Compound; Space group; Case; Method; Remark; Result
Hf6NbC7; R-3m, No. 166; N_{i}⁰ defect, simulation box of 42 atoms; r2SCAN; -; largest displacement of a host atom 0.584 Å
ScPt7; Fm-3m, No. 225; V_{Sc}⁰ defect, in the platinum-rich limit, using a cell of 32 atoms; PBEsol; -; E_form 0.0 eV
Ti2Pt (100); I4/mmm, No. 139; slab thickness = 6.3 Å; r2SCAN+SOC; -; electronic density of states near the Fermi level (within about 0.2 eV) 0.924 states/eV per atom
YScSb (100); P4/nmm, No. 129; slab thickness = 8.6 Å; PBEsol; -; electronic density of states near the Fermi level (within about 0.2 eV) 1.216 states/eV per atom
In3GaS4Te2; Cm; Cl substituting for S (site 4 of 4), 1 in 12; HSE06; -; substitutional energy 0.2 eV
Bi6TeO12; R-3; Zr substituting for Bi, 1 in 12; HSE06; -; "unit-cell parameter a 10.42 Å; c-axis lattice parameter 9.352 Å; ⟨d_NN⟩ (dopant site, 7-fold coordination) 2.360 Å; lattice volume change on a per-atom basis -1.008 %"
Cs2NaLiSe2; P-4m2, No. 115; -; PET-OMat-S+D3(BJ) (machine-learned potential); -; average volume per atom 31 A^3/atom
Fe7GaAl4; P-3m1, No. 164; -; PET-OMat-S (machine-learned potential); without LO-TO splitting; maximum zone-center phonon frequency (no LO-TO splitting) 366 cm-1
Ba2Sr2Sb2O; I4/mmm, No. 139; Si_{Sb} defect, 1/10 substitution; r2SCAN; doubtful; substitutional energy 3.0 eV
BaAu2Ga2; I4/mmm; neutral H interstitial, 25-atom cell; r2SCAN; -; electronic density of states near the Fermi level (within about 0.4 eV) 0.457 states/eV per atom
BeCd2HgTe4; I-42m; -; HSE06; -; average volume per atom 31 A^3/atom
ScPdNiGa (110); F-43m, No. 216; slab thickness = 4.3 Å; HSE06; -; theoretical E_g 0.0 eV
CsTiSe2; C2/c, No. 15; -; LDA; -; largest on-site spin moment 0.695 μ_B
RaCd2Sb2; P-3m1, No. 164; Au_{Cd} defect, 1/12 substitution; r2SCAN; -; substitutional energy 0.7 eV
FeCo2Ni5; Cmmm; -; PBEsol; -; "formation energy referenced to the Cmmm phases of Co3Ni5 and Fe3Ni5 5.329 meV/atom; polycrystalline Poisson's ratio ν (Hill average) 0.292; speed of sound (longitudinal, polycrystalline) 6.404 km s⁻¹; S-wave velocity of the polycrystalline material 3.469 km s⁻¹; Debye temperature from elastic wave velocities 526.5 K"
In4NAs3; P21; neutral As vacancy (site 1 of 3), 32-atom cell, from the pure elements; PBEsol; -; E_form 1.0 eV